DFT results

We ran PET-MAD (a learned potential) on a Σ5(310) boundary in copper with S occupying interstice 1 and C occupying interstice 2 and found that its E<sub>seg</sub> per defect is -0.673 eV, its γ<sub>GB</sub> is -0.122 J m-2 and its excess volume ΔV/A is 1.26 Å.
We ran PET-MAD (a learned potential) on Co Σ3(112) GB + V_Co (loose site) + V_Co (tight site) in a 2× cell and found that its E<sub>seg</sub> per defect is -1.87 eV, its γ<sub>GB</sub> is 1.03 J m-2 and its excess volume ΔV/A is 0.0477 Å.
When the S-doped Cu Σ3(112) GB (substitution at the open site, 2-fold cell) is calculated with PET-MAD (a learned potential), the E<sub>seg</sub> per defect is -0.264 eV and the excess volume ΔV/A is 0.685 Å.
When the Ru grain boundary on (11-23) with interstitial hole 1 occupied by C is calculated with r2SCAN (on a learned potential's structure, coarse mesh), the E<sub>seg</sub> per defect is -1.17 eV and the γ<sub>GB</sub> is 1.26 J m-2.
When the ruthenium (10-15) grain boundary co-doped with sulfur (interstitial site 2), oxygen (loose substitutional site) and carbon (tight substitutional site) is calculated with PET-MAD (a learned potential), the E<sub>seg</sub> per defect is -0.603 eV, the γ<sub>GB</sub> is 0.796 J m-2 and the excess volume ΔV/A is 1.14 Å.
When a Σ5(310) boundary in molybdenum where S occupies interstice 1, C occupies interstice 3 and a further C atom substitutes for the tight-site host atom is calculated with PET-MAD (a learned potential), the E<sub>seg</sub> per defect is -1.21 eV and the excess volume ΔV/A is 1.87 Å.
When a Σ3(111) grain boundary in Cu with O in hole 2 and its roomy atom taken out, in a 2-fold cell is calculated with PET-MAD (a learned potential), the E<sub>seg</sub> per defect is -0.661 eV, the γ<sub>GB</sub> is -0.167 J m-2 and the excess volume ΔV/A is 1.65 Å.
We ran PET-MAD (a learned potential) on a Σ13(510) grain boundary in Mo with S in hole 1 and found that its E<sub>seg</sub> per defect is -2.86 eV and its excess volume ΔV/A is 0.469 Å.
We ran r2SCAN (relaxing) on a Σ7 twist (111) grain boundary in Rh with H in hole 1 and S in hole 3 and H for its roomy atom and P for its tight atom and found that its E<sub>seg</sub> per defect is -0.812 eV, its excess volume ΔV/A is 0.782 Å and its resistance-area product is 0.4144 fΩ m².
We ran PET-MAD (a learned potential) on a co-doped Ru (20-21) grain boundary (N at interstitial position 1, C at interstitial position 3, F on the large-volume substitutional site) and found that its E<sub>seg</sub> per defect is -0.831 eV and its excess volume ΔV/A is 1.33 Å.
We ran PET-MAD (a learned potential) on a Σ5(310) boundary in tungsten modeled in a 2-fold cell with C occupying interstice 1 and H occupying interstice 2 and found that its E<sub>seg</sub> per defect is -1.80 eV and its excess volume ΔV/A is 0.447 Å.
We ran PET-MAD (a learned potential) on a Σ9(221) grain boundary in Cu with C in hole 1 and found that its E<sub>seg</sub> per defect is -0.334 eV, its γ<sub>GB</sub> is 0.596 J m-2 and its excess volume ΔV/A is 0.412 Å.
When a Σ17(410) boundary in cobalt whose interstice 1 is occupied by boron is calculated with PET-OMATPES (a learned potential), the E<sub>seg</sub> per defect is -2.39 eV, the γ<sub>GB</sub> is -0.0682 J m-2 and the excess volume ΔV/A is 0.227 Å.
When the Ru (20-21) GB with O_i (site 1) + S_Ru (loose site) is calculated with PET-MAD (a learned potential), the E<sub>seg</sub> per defect is -0.979 eV, the γ<sub>GB</sub> is -0.485 J m-2 and the excess volume ΔV/A is 1.00 Å.
We ran PET-MAD (a learned potential) on a Σ11(332) Cu grain boundary with P segregated to interstitial site 1 and found that its E<sub>seg</sub> per defect is -0.307 eV, its γ<sub>GB</sub> is 0.605 J m-2 and its excess volume ΔV/A is 0.592 Å.
When the W Σ5(310) STGB with S_W at the loose site is calculated with PET-MAD (a learned potential), the E<sub>seg</sub> per defect is -2.92 eV and the excess volume ΔV/A is 1.05 Å.